Calculated properties

Formula	Space group	Case	Functional	Result
delta-WN	P-6m2, #187	substitutional fluorine on the nitrogen site, 12.5% F-doped	r²SCAN	lattice constant a 2.896 Å; c-axis lattice parameter 2.910 Å; average distance from the dopant site to its 6 nearest neighbors 2.375 Å; relative variation of the volume per atom 3.795 %
tetragonal La3GaO	P4/mmm, #123	-	r²SCAN	lattice constant a 3.820 Å; c-axis lattice parameter 8.356 Å; mass per unit volume 6.841 g/cc; ⟨dNN⟩ 2.638 Å; separation of the closest pair of atoms 2.422 Å
monoclinic Y3Cu4Si2	C2/m, #12	-	r²SCAN	lattice constant a 10.37 Å; cell length b 4.124 Å; c-axis lattice parameter 8.163 Å
tetragonal Hf5Ru4Ni	P4/mmm, #123	-	r²SCAN	lattice constant a 3.223 Å; c-axis lattice parameter 16.02 Å; mass per unit volume 13.52 g/cc; ⟨dNN⟩ 2.781 Å; separation of the closest pair of atoms 2.753 Å
tetragonal CaAg5F8	I-4, #82	substitutional oxygen on the fluorine site (2-fold site), site fraction 1/16	GGA-PBEsol	lattice constant a 6.896 Å; c-axis lattice parameter 8.355 Å; average distance from the dopant site to its nearest neighbor 2.061 Å; relative variation of the volume per atom -0.095 %
orthorhombic Au2ZnAl2	Pmmn, #59	-	r²SCAN	lattice constant a 4.336 Å; cell length b 4.346 Å; c-axis lattice parameter 9.129 Å; mass per unit volume 9.909 g/cc; ⟨dNN⟩ 2.614 Å; separation of the closest pair of atoms 2.583 Å
rhombohedral In3N2P	R3, #146	substitutional germanium on the indium site (site 3 of 4), site fraction 1/12	r²SCAN	lattice constant a 6.481 Å; c-axis lattice parameter 18.03 Å; average distance from the dopant site to its 4 nearest neighbors 1.973 Å; relative variation of the volume per atom -2.044 %
orthorhombic Mg3Pd3Ga2	Cmcm, #63	-	r²SCAN	lattice constant a 4.184 Å; cell length b 9.935 Å; c-axis lattice parameter 13.11 Å; mass per unit volume 6.481 g/cc; ⟨dNN⟩ 2.591 Å; separation of the closest pair of atoms 2.506 Å
monoclinic La2Au7Al3	P2/m, #10	-	r²SCAN	lattice constant a 5.805 Å; cell length b 4.473 Å; c-axis lattice parameter 9.332 Å
tetragonal VCo2Ga3	P4/mmm, #123	-	r²SCAN	lattice constant a 2.787 Å; c-axis lattice parameter 9.487 Å
orthorhombic Pd3S	Cmcm, #63	substitutional phosphorus on the sulfur site, 6.25% P-doped	r²SCAN	lattice constant a 7.353 Å; cell length b 5.359 Å; c-axis lattice parameter 6.401 Å; average distance from the dopant site to its 6 nearest neighbors 2.311 Å; relative variation of the volume per atom -0.106 %
L12 TaCo3	Pm-3m	Fe substituting for Ta, 1 in 8	GGA-PBEsol	lattice constant a 3.574 Å; average distance from the dopant site to its 12 nearest neighbors 2.472 Å; relative variation of the volume per atom -1.302 %
tetragonal Na3CoO2	P4_2/mnm, #136	-	HSE	lattice constant a 9.363 Å; c-axis lattice parameter 4.623 Å; mass per unit volume 2.620 g/cc; ⟨dNN⟩ 2.037 Å; separation of the closest pair of atoms 1.751 Å
monoclinic CaP2O4H4	C2/c, #15	-	r2SCAN+D3(BJ)	lattice constant a 14.87 Å; cell length b 5.667 Å; c-axis lattice parameter 6.513 Å
rhombohedral ScAsO3	R3m, #160	substitutional silicon on the arsenic site, site fraction 1/7	r²SCAN	lattice constant a 5.755 Å; c-axis lattice parameter 7.663 Å; average distance from the dopant site to its 3 nearest neighbors 1.660 Å; relative variation of the volume per atom 0.225 %
MgSiO3 post-perovskite	Cmcm	Lu substituting for Mg, 1 in 6	r²SCAN	lattice constant a 2.726 Å; cell length b 9.338 Å; c-axis lattice parameter 6.717 Å; average distance from the dopant site to its 8 nearest neighbors 2.286 Å; relative variation of the volume per atom 5.473 %